DFT-HSE06 predicts that AlZnCuBa [#160] has an E_f of -0.23 eV/atom.

GFN1-xTB (tight binding) gives ordered Ga0.8Al0.2P [#82] a Voigt–Reuss–Hill shear modulus of 37.26 GPa, a Young's modulus E in the Hill approximation of 94.79 GPa, a single-crystal elastic constant C11 of 111.8 GPa, a single-crystal elastic constant C12 of 44.26 GPa, a single-crystal elastic constant C13 of 51.96 GPa and a single-crystal elastic constant C33 of 104.1 GPa.

HSE06+D3(BJ) predicts that Bi3S3Se2 [#139] has an E_f of -0.15 eV/atom.

PBEsol+D3(BJ) gives ZnSiN2 [#166] (uniaxial strain ∥ [0001]: +2.4%) a calculated VBM–CBM gap of 2.22 eV.

MS0 predicts that PbMoO2 [#12] has a net magnetization of 0.00 μB per atom.

PBE0+SOC gives Fr6H2BrCl3 [#8] a ΔE_mix vs. P-3m1 Fr3HCl2 and P-3m1 Fr3HBr2 of 1.290 meV atom⁻¹.

SevenNet-l3i5 (machine-learned potential) predicts that GaCo2Y3 [#123] (ε_biax = -2.25% in the (001) plane, all other strains zero) has a lowest ω_opt(Γ) (< 0 if imaginary) of 33.50 cm⁻¹.

PET-OMat-S (machine-learned potential) gives NbO [#221] (uniaxial strain ∥ [111]: +1%) an E_strained − E_unstrained of 1.053 meV atom⁻¹ and a uniaxial stress (+ tensile, − compressive) of 2.552 GPa.

AFQMC gives AsSeCl [#11] an E_coh per atom of 2.708 eV/atom.

DFT (LDA) predicts that AgPd3ZrHf [#44] (remark: doubtful: it includes the strain energy of another functional's geometry) has a ΔE_mix vs. P4mm Hf2Pd3Ag and P4mm Zr2Pd3Ag of 0.120 meV atom⁻¹.

PBEsol+D3(BJ) gives NaScOsH6 [F-43m] a calculated VBM–CBM gap of 2.81 eV.

DFT-r2SCAN predicts that Bi2AuGa [#160] has a DOS near EF (about ±0.2 eV) of 0.510 states/eV per atom and an average Fermi velocity of 6.104 10⁵ m/s.

rSCAN gives bcc SF6 (at 8 GPa) a calculated Eg (direct) of 7.643 eV.

DFT-HSE06 gives GaK2H5 [#123] (at the lattice parameters of K2AlH5) a lowest ω_opt(Γ) (< 0 if imaginary) of 85.81 cm⁻¹.

r2SCAN+rVV10 predicts that Ta8Ge3C [P422] has an average volume per atom of 15.7 Å^3/atom.

SevenNet-0+D3(BJ) (machine-learned potential) gives CO2 [#136] (at 2 GPa) (remark: doubtful: it relaxed to a cell whose proportions differ from the given one's by over 8%) a lowest ω_opt(Γ) (< 0 if imaginary) of 101.1 cm⁻¹.

evGW@r2SCAN gives VF5 [P4/n] a calculated VBM–CBM gap of 9.76 eV.

DFT-PBEsol predicts that Al3AsSb2 [P-4m2] (remark: doubtful) has an ε(0) of 13.1.

DFT-HSE06 predicts that HgZn2CdSe3Te [#8] has an average volume per atom of 27.6 Å^3/atom.

DFT-PBEsol predicts that Cu2GeSTe2 [#44] has an average volume per atom of 23.2 Å^3/atom.

DFT-r2SCAN predicts that InWTi2 [#123] (uniaxial strain ∥ [110]: +1%) has a strain averaged over the two transverse directions of -0.300 %.

DFT-PBEsol predicts that Au3AgLi4Te4 [#12] has a transverse acoustic velocity vT in polycrystalline form of 1.079 km/s and a Debye temperature derived from elastic moduli of 123.8 K.

vdW-DF-cx predicts that IrCuK2H6 [#164] (+0.5% equibiaxial strain in (0001)) has an E_strained − E_unstrained of 0.115 meV atom⁻¹ and a mean in-plane stress (negative in compression) of 0.271 GPa.

DFT-HSE06 predicts that AlGa3AsSb2P [#6] has a max. Γ phonon freq. (computed cell) of 410.7 cm⁻¹ and a ΔE_mix vs. Pmm2 Ga3AlAsSb3 and Pmm2 Ga3AlAsP3 of 19.33 meV atom⁻¹.